compound, symmetry, functional, compression modulus [GPa]
Ni₆CuAgAl₄, I4/mmm, r2SCAN, 171